HSE gives wurtzite MgTe (P63mc) (+4.5% shear strain between [11-20] and [1-100]) a calculated band gap of 3.19 eV. Measurements on unstrained MgTe (β, wurtzite, P63mc) find a band gap of 3.49 eV (direct).
r²SCAN predicts that TiCu2 (Fd-3m) has a calculated band gap of 0.00 eV.
r2SCAN+rVV10 predicts that CdHg2In3Sb3Te3 (Cm) (remark: doubtful: the gap is so narrow that the bands may be crossed or inverted) has a calculated band gap of 0.13 eV.
HSE predicts that PdSiS3 (C2/m) (uniaxial ε_[010] = -2.25%, ε_⊥ = 0) has a calculated band gap of 2.28 eV.